DFT results

## α-cristobalite SiO2(101) slab bearing 4.9 single silanols (≡Si-OH) per square nanometer of surface, band of the O-H stretch of OH bonded to Hf and Si (one mode per cell) at the reacting site after the step O-H* + Hf(OMe)4 → O-Hf(OMe)3* + MeOH, in-plane cell area of 1.6 nm²
DFT-PBEsol results
remark: not checked against measurements; the product may have lower forms
infrared intensity (per cell, field normal to the surface): 51 km/mol

## fully passivated Si(100)-2×1 with one NH2 on each dimer atom along one side of the row and one H on each along the other, band of the Si-N stretch of NH2 bonded to Si (mixed with the motion of the slab's own bonds; one mode per cell) at the reacting site before the step N-H* + SiMe3(NMe2) → N-SiMe3* + HNMe2, in-plane cell area of 1.2 nm²
rev-vdW-DF2 results
remark: not checked against measurements
infrared intensity (per cell, field normal to the surface): 9.1 km/mol

## β-phase Si3N4 (0001) surface with areal densities of 6.0 NH2/nm² and 6.0 NH/nm², band of the O-C stretch of CH3 bonded to O (3 modes per cell) at the reacting site after the step N-H* + Hf(OMe)4 → N-Hf(OMe)3* + MeOH, in-plane cell area of 1.5 nm²
DFT-PBEsol results
remark: not checked against measurements; the product may have lower forms; rough, from few k-points
infrared intensity (per cell, summed over both in-plane directions): 330 km/mol